CdAt2 (#43)
functional: r²SCAN
hole effective mass (harmonic mean over directions): 0.547 mₑ